Calculated properties

## YCuAl intermetallic in P6̄2m, neutral vacant copper site (Va_Cu) (next to 3 Al and 6 Y), simulation box of 27 atoms
MGGAC results
near-Fermi-level density of states (DOS, window half-width ≈ 0.4 eV): 0.527 states/eV per atom

## B₄PAsSb₂ in R3m
r2SCAN+SOC results
remark: doubtful: it includes the strain energy of another functional's geometry
formation energy from the elements: 0.14 eV/atom

## MgHf₂S₄ (magnesium hafnium sulfide) in C2/m
PBEsol results
atomic volume: 19.1 A^3/atom

## WMo₂Ge₆ (tungsten molybdenum germanide) in Immm, (010)-oriented surface, t_film = 12.3 Å
PBEsol results
work function: 4.47 eV

## wurtzite GaN in P63mc, Ti substituting for Ga, 1 in 24
r2SCAN+D3(BJ)-ATM results
remark: doubtful: the k-mesh, or the interpolation on it, may be too coarse
net μ_spin per cell: 0.926 μB
highest spin magnetic moment among all atomic sites: 0.648 μB

## Si₃C in P3̄m1
PBEsol+D3(BJ) results
near-Fermi-level density of states (DOS, window half-width ≈ 0.4 eV): 0.191 states/eV per atom

## MnBaCO₃F₂ in P6₃/m, strontium substitutional on barium (Sr_Ba), 1 of 6 replaced
BEEF-vdW results
remark: doubtful: it includes the strain energy of another functional's geometry
ΔE_sub: 0.50 eV

## MgRuIrSn intermetallic in F4̄3m, (110)-oriented surface, t_film = 4.4 Å
r²SCAN results
near-Fermi-level density of states (DOS, window half-width ≈ 0.2 eV): 1.032 states/eV per atom

## Hf₄Lu₂C₃N₃ in P2/m
PBEsol results
near-Fermi-level density of states (DOS, window half-width ≈ 0.4 eV): 0.161 states/eV per atom

## Rh₄Zr₄SbAs₃ in P4̄3m
HSE06 results
formation energy from the elements: -1.30 eV/atom

## Zr₂RuGa₃ intermetallic in P6₃/mmc, (101̄0)-oriented surface, t_film = 13.5 Å
r²SCAN results
near-Fermi-level density of states (DOS, window half-width ≈ 0.2 eV): 0.743 states/eV per atom

## Ti₆CuTe₂ (titanium copper telluride) in P6̄2m
SevenNet-0 (machine-learned potential) results
bulk modulus B: 117 GPa

## FeRu₄CoAl₆ intermetallic in Amm2
PET-OMat-S (machine-learned potential) results
remark: not the ground state
atomic volume: 13.1 A^3/atom

## InAl7P4As4 in Pm, Te substituting for P (site 2 of 4), 1 in 16
LDA results
remark: doubtful: it includes the strain energy of another functional's geometry
ΔE_sub: 1.43 eV

## VGaO₃ (vanadium gallium oxide) in P6₃/mmc, indium substitutional on gallium (In_Ga), 1 of 8 replaced
r2SCAN+rVV10 results
net μ_spin per cell: 16 μB
highest spin magnetic moment among all atomic sites: 1.725 μB

## CsLi₂YBr₆ (cesium lithium yttrium bromide) in P1, neutral vacant bromine site (Va_Br) (site 4 of 6), simulation box of 30 atoms
LDA results
calculated maximum gap around the Fermi energy: 3.796 eV
calculated energy of the lowest unoccupied state relative to the highest occupied state: 0.113 eV

## Al₃Ga₃P₄As₂ in P3m1, neutral vacant gallium site (Va_Ga) (site 1 of 3), simulation box of 48 atoms
optB88-vdW results
remark: doubtful
net μ_spin per cell: 1.022 μB

## InNiO3 in R3c, (11-20) surface, 10.4 Å film
HSE06 results
calculated Eg: 0.69 eV

## Mg₂PdO₄ (magnesium palladium oxide) in Imma, neutral vacant oxygen site (Va_O) (next to 3 Mg and 1 Pd), 56-atom cell, μi = μi(pure element)
r²SCAN results
energy of formation: 3.46 eV

## Au4In5Sn3 in I-42m
HSE12s results
near-Fermi-level density of states (DOS, window half-width ≈ 0.4 eV): 0.295 states/eV per atom

## Pd₅SnSe (palladium tin selenide) in P4/mmm, neutral vacant palladium site (Va_Pd) (12-fold site), 28-atom cell, μi = μi(pure element)
r²SCAN results
energy of formation: 1.00 eV

## α-Nb₂C in Pnma
r²SCAN results
lattice parameter a: 10.97 Å
unit-cell edge length b: 3.093 Å
lattice constant c: 4.977 Å
calculated density: 7.780 g/cm3
mean nearest-neighbor separation: 2.180 Å
closest atom–atom distance: 2.180 Å
observed: Nb2C (phase not stated): density 7.83 g/cm³

## stannite SnCdCu₂Se₄ in I4̄2m, aluminum substitutional on tin (Al_Sn), 1 of 4 replaced
r2SCAN+D3(BJ)-ATM results
ΔE_sub: -1.29 eV

## β-AlCo
r²SCAN results
lattice parameter a: 2.821 Å
observed: a = 2.86 Å (CsCl type)

## Ta₅W₃ intermetallic in R32
HSE06 results
remark: doubtful: it includes the strain energy of another functional's geometry
enthalpy of mixing ΔH_mix with respect to pure Pm3̄n tungsten and Pm3̄n tantalum: 22.25 meV per atom

## ZrCoGe (zirconium cobalt germanide) in P4/nmm, (001)-oriented surface, t_film = 12.8 Å
LDA results
work function: 3.35 eV

## ScV₄Al₈ intermetallic in I4/mmm, gallium substitutional on aluminum (Ga_Al) (10-fold site), 1 of 16 replaced
PBEsol results
remark: doubtful: it relaxed to a cell whose proportions differ from the given one's by over 8%
ΔE_sub: -0.12 eV

## CaPdPtGe₂ (calcium palladium platinum germanide) in I4̄m2
TASK results
near-Fermi-level density of states (DOS, window half-width ≈ 0.4 eV): 0.436 states/eV per atom

## Ti2V3Si4 in P21/c, (010) surface, 12.8 Å film
HSE06 results
work function: 3.74 eV

## YHBrI in R3m, free-standing 2D crystal, 3-layer slab
HSEsol results
calculated lowest direct band-gap energy E_dir: 3.944 eV

## Zr₂TiN (zirconium titanium nitride) in P6₃/mmc
PBEsol results
formation energy from the elements: -0.90 eV/atom

## Nb2PtSi2 in C2/m, neutral Pt vacancy, 30-atom cell, from the pure elements
HSE06 results
remark: doubtful: it includes the strain energy of another functional's geometry
energy of formation: 2.08 eV